{"formula": "the aqueous equilibrium [AgCl(H2O)3] ⇌ [AgCl(OH)]⁻ + 2 H2O + H⁺", "xc": "ωB97M-V/SMD//B3LYP-D4 with 12 explicit outer waters", "remark": "this method missed its lab check; the method's mean absolute error on like measurements is 1.6 log units", "ionisation constant pKa at 25 °C": 11.4, "standard Gibbs free energy of reaction at 25 °C [kJ mol⁻¹]": 65.3}
{"formula": "GeF₂Cl⁻ + F dissociation channel of electron attachment to an isolated GeF₃Cl molecule", "xc": "r²SCAN-D4//ωB97X-D3(BJ)", "remark": "not checked against measurements", "thermochemical onset at 0 K [eV]": 1.46}
{"formula": "N-site O impurity paired with one Al vacancy at the (112̄0) wall between 180° domains in wurtzite AlN", "case": "inversion boundary with armchair geometry, translated as a flat plane, one defect of charge -2 per 107 Å² of boundary, on sites (0.333, 0.667, 0) and (-0.333, 0.333, 0) of the nonpolar prototype cell", "xc": "r²SCAN+rVV10", "remark": "not checked against measurements", "domain-wall propagation barrier in the absence of the defect, at equal wall area [eV]": 2.042}
{"formula": "Ru (0001), bare", "case": "reaction [C6H15O3Si]* + RuCp2 → C5H5* + [C6H15O3Si]Ru(C5H5)* (RuCp2 = bis(cyclopentadienyl)ruthenium) at a full inhibitor layer of trimethoxy(propyl)silane (bound by Si(nPr)(OMe)3 → SiC6H15O3* + ½ H2; 1.9 per nm²), A = 1.57 nm², P = 10 Pa", "xc": "transition-state theory on rev-vdW-DF2//r²SCAN+rVV10", "remark": "not checked against measurements; a structure isn't fully relaxed; from a constrained structure, not a true saddle; the final products' energy is unknown; with estimated vibrations", "common logarithm of the net per-site reaction rate in s⁻¹ at 150 °C, competition from other reactions ignored": -46.8, "common logarithm of the net per-site reaction rate in s⁻¹ at 250 °C, competition from other reactions ignored": -37.9, "common logarithm of the net per-site reaction rate in s⁻¹ at 350 °C, competition from other reactions ignored": -31.9}
{"formula": "amorphous Si3N4 with 4.3 NH2 and 4.3 NH per nm²", "case": "(1,3-cyclohexadiene)(p-cymene)ruthenium adsorbed on a full inhibitor layer of acetylacetone (enol) (bound by Hacac + NH2* → C5H7O2* + NH3; 3.4 per nm²), 1.16 nm² cell", "xc": "r²SCAN+rVV10", "remark": "not checked against measurements; one patch of a glass that a learned potential made; the slab has a lower form", "non-dissociative adsorption energy (negative if bound) [eV]": -0.82}
{"formula": "solid In(CH2SiMe3)3 (CH2SiMe3 has SMILES C[Si](C)(C)[CH2-])", "case": "molecular crystal, space group P-1, 2 formula units per primitive cell", "xc": "rev-vdW-DF2", "remark": "this method missed its lab check on differences between like compounds; melting and decomposition are ignored; this method overstates metal-organics' vapor pressures, on average over tenfold; this functional's sublimation energies depend on the pseudopotentials", "vapour pressure at 25 °C expressed as log₁₀(p/Pa)": -2.0, "vapour pressure at 50 °C expressed as log₁₀(p/Pa)": -0.4, "vapour pressure at 100 °C expressed as log₁₀(p/Pa)": 2.1, "vapour pressure at 150 °C expressed as log₁₀(p/Pa)": 4.0, "sublimation temperature at 1 Torr vapor pressure [K]": 374}
{"formula": "a-InGaZnO₄ cooled at a rate of 3 × 10¹² K/s", "case": "In atom (neighbours O at 2.07, 2.19, 2.22, 2.29 and 2.38 Å; nearest metal Ga at 2.84 Å; 1.95 Å from the defect) with the most spin in its sphere at an O vacancy (charge +1; the missing O was bonded to 1 In, 1 Ga and 1 Zn; nearest metals Ga at 1.6 Å, Zn at 1.8 Å, In at 2.0 Å, Zn at 3.4 Å and In at 3.4 Å)", "xc": "HSE06 on r²SCAN geometries", "remark": "a learned potential made the glass; this form is never the stable one in HSE06", "spin-up minus spin-down s-electron count in the atomic PAW sphere [electrons]": 0.092, "atomic p spin population (PAW sphere) [electrons]": 0.051, "d-orbital spin population in the atom's PAW sphere [electrons]": 0.010}
{"formula": "orthorhombic tantalum nickel selenide", "case": "r2SCAN-relaxed structure, a < b < c", "xc": "r²SCAN with spin–orbit coupling", "remark": "without dispersion, so weakly bound layers or chains may lie too far apart", "average Fermi velocity [×10⁵ m/s]": 2.51}
{"formula": "Al₂O₃ on (0001)-oriented Al₀.₂₅Ga₀.₇₅N", "case": "Al atom (bonded to 4 O at 1.71 to 1.81 Å; 2.5 Å from the defect's centre; 4.2 Å into the amorphous Al2O3 from the interface at the N face (000-1) of Al0.25Ga0.75N) at an O vacancy (charge +1; spin moment 1 μB; 3.2 Å into the amorphous Al2O3 from the interface at the N face (000-1) of Al0.25Ga0.75N) in a stack", "xc": "HSE06 ΔSCF", "remark": "atoms' shifts narrowly missed their lab check; one small model of the interface; the glass has partly ordered; the mean of any spin-split line; the frozen core made Al's shifts 12% off in test molecules", "Al 2p core-level shift relative to the same atom in the defect-free structure [eV]": 0.18}
{"formula": "gas-phase ligand-exchange reaction SiH₃N(CH₃)₂ + AlI₃ → SiH₂IN(CH₃)₂ + AlHI₂", "xc": "ωB97X-D3(BJ)", "length of the newly formed Si–I bond in the first product [angstrom]": 2.45, "Mayer bond index for the Si-I bond formed in the first product": 1.09, "Hirshfeld charge of Si in the first product [e]": 0.32, "r_Al–H (new bond in product 2) [angstrom]": 1.57, "Mayer bond order between the newly bonded Al and H atoms in the second product": 0.96, "Al Hirshfeld charge (product 2) [e]": 0.41}
{"formula": "a free-standing (101) film of 8 cation layers cut from polar orthorhombic (Pca21) HfO2", "case": "polar axis c, with 4 H2O taken up on each face and 1 × (H⁺ taken off on the positive face and H⁺ added on the negative face) per 36 Å² cell", "xc": "r²SCAN+rVV10", "remark": "not checked against measurements", "⟨d_M–O⟩ for μ_3-O at the negative polar surface [angstrom]": 2.12, "mean Bader charge q_B of oxygen with 3 cation neighbours at the negatively polarised face [e]": -1.32, "⟨d(M–OH)⟩ for OH bound to 1 cation on the P− face [angstrom]": 2.18, "mean Bader charge on OH bonded to 1 cation at the negative polar face [e]": -0.69, "average M–(μ_2-OH) bond length at the P− surface [angstrom]": 2.19, "average Bader charge of OH coordinated to 2 cations on the negatively polarized surface [e]": -0.70}
{"formula": "iPrOH adsorbed on amorphous SiO2 with 4.1 OH per nm²", "case": "molecular adsorbate, areal density 0.69 nm⁻²", "xc": "r²SCAN+rVV10", "remark": "this method missed its lab check; one small patch, and a learned potential made the glass; the surface is metastable, as it has a lower form", "binding energy to the surface (negative if bound) [eV]": -1.09}
{"formula": "wurtzite zinc oxide", "case": "hydrogen-on-oxygen substitution (HO), μ_i = μ_i(pure element) for every species", "xc": "hybrid DFT (HSE06)", "remark": "not checked against measurements", "defect formation energy with E_F halfway between the VBM and CBM [eV]": 2.71, "favored charge state for the Fermi level at the gap center [e]": 1, "formation energy E_f of the defect with charge +1 for a Fermi level at the top of the valence band [eV]": 1.44}
{"formula": "gaseous CF2Cl2", "case": "name: dichlorodifluoromethane", "xc": "binary-encounter-Bethe (BEB) theory on Hartree-Fock orbitals with an ωB97M-V threshold", "remark": "not checked against measurements", "electron energy at the peak of the ionisation cross section [eV]": 90}
{"formula": "epitaxial AlAs on GaAs(001) with no misfit strain relaxation", "case": "Al atom (bonded to 4 As at 2.45 to 2.46 Å; 0.7 Å into the AlAs from the interface) in a stack", "xc": "r²SCAN ΔSCF on HSE06 geometries", "remark": "atoms' shifts narrowly missed their lab check; one small model of the interface; the frozen core made Al's shifts 12% off in test molecules", "Al 2p CLS vs. mean BE inside AlAs [eV]": -0.10}
{"formula": "N₂* ⟶ 2 N* on CoSi₂(111) with Si termination", "xc": "r²SCAN+rVV10//rev-vdW-DF2", "remark": "not checked against measurements; the surface itself rearranges", "reaction energy for separately adsorbed reactants and products [eV]": 0.64}
{"formula": "the aqueous oxidation of the Si-H bond of Si(GeH3)2(OH)-H (a cluster model of SiGe) by H2O2", "case": "3 further explicit waters, etchant at 1 mol/L, multistep oxidation", "xc": "PBE0-D3(BJ)/SMD//B3LYP-D4", "remark": "this method missed its lab check", "largest free energy barrier at 25 °C measured from the reactants or any preceding minimum [kJ mol⁻¹]": 103.3, "log10 k (Eyring, per bond, k in s⁻¹, 25 °C, 1 M etchant)": -5.3}
{"formula": "Ti_S defect in a free-standing 1T-SnS₂ monolayer", "xc": "hybrid DFT (HSE06)", "remark": "the same atoms are lower as another defect; not checked against measurements", "formation energy when neutral (from hcp Ti and α-S) [eV]": 1.59}
{"formula": "4H-SiC (P63mc) at a substitutional Ga doping level of 7.6×10²⁰/cm³ (1.56% of C lattice sites)", "case": "ordered array of neutral impurities on hexagonal (h) sites, 4 nearest-neighbor Si, pure host's r2SCAN lattice, local symmetry 3m, spin-orbit coupling neglected", "xc": "LAK on r²SCAN geometries", "remark": "not checked against measurements; another form is close in energy, and other methods may prefer it", "calculated mean energy of the majority-spin Ga p level in the gap (above the valence band edge) [eV]": 0.85, "calculated bottom of the majority-spin Ga p level in the gap (above the valence band edge) [eV]": 0.61, "calculated top of the majority-spin Ga p level in the gap (above the valence band edge) [eV]": 1.08, "filling fraction of the majority-spin Ga p impurity level within the gap [%]": 100, "share on Ga of the majority-spin Ga p level in the gap [%]": 30}
{"formula": "surface step SiHCl(ads) → SiCl(ads) + H(ads) on CsCl-structured RuSi(110) with mixed Ru/Si termination", "xc": "r²SCAN+rVV10//rev-vdW-DF2", "remark": "the same calculation in rev-vdW-DF2 missed its lab check", "E_a from the adsorbed reactant [eV]": 0.33}
{"formula": "nitrogen-on-oxygen substitutional defect in amorphous indium-gallium-zinc oxide (In:Ga:Zn molar ratio of 3:1:1)", "case": "O site originally coordinated by three In at 2.03, 2.06 and 2.09 Å, Fermi level at the CBM, relative to ½N₂ and ½O₂", "xc": "DD-PBE0", "remark": "a learned potential made the glass; not checked against measurements, and a related check on crystals missed; one site in one model", "defect formation energy E^f[X^q] for q = +1 [eV]": 5.21, "defect formation energy E^f[X^q] for q = -1 [eV]": 4.18}
{"formula": "In-Ga-Zn oxide (amorphous, 4:2:3 metal atomic ratio)", "case": "In atom (with a share of the trapped electrons; neighbours O at 2.14, 2.15 and 2.24 Å; nearest metal Zn at 2.52 Å; 1.83 Å from the defect) at an O vacancy holding one H (charge -1; as H on metal; the missing O was bonded to 1 In, 1 Ga and 1 Zn; nearest metals Zn at 1.8 Å, In at 1.8 Å, In at 2.8 Å, In at 2.9 Å and Ga at 3.1 Å)", "xc": "DFT (r2SCAN)", "remark": "a learned potential made the glass; metals trap two of the electrons, and in HSE06 such forms are almost never as stable as charge +1", "gain ΔN_s in sphere-integrated s-state occupation, referenced to the same atom in the defect-free system": 0.22}
{"formula": "NbBr₅(g) + 13/2 SiH₂I₂(g) → NbSi₂(s) + 5/4 SiBr₄(g) + 13/4 SiI₄(g) + 13/2 H₂(g)", "xc": "ωB97M(2) with measured sublimation enthalpies and rev-vdW-DF2's formation energy of the solid", "remark": "the same calculation in ωB97M-V missed its lab check", "reaction enthalpy ΔH at T = 298 K [eV]": -2.85}
{"formula": "bilayer-stepped 4H-SiC(0001̄):H surface", "case": "reaction NH3(g) + H* → NH2* + H2(g) (exchange with a surface group; the two bonds swap partners) at a surface Si atom at a step's edge, 2.62 nm² surface cell", "xc": "ωB97M-V//r²SCAN+rVV10 with a CCSD(T) cluster correction", "remark": "not checked against measurements", "E_a from the adsorbed state [eV]": 2.84, "energy of the transition state above the separated reactants [eV]": 2.60, "reverse activation barrier measured from the adsorbed final state [eV]": 3.04, "overall energy barrier including desorption (largest rise from any state to a later one) [eV]": 2.84}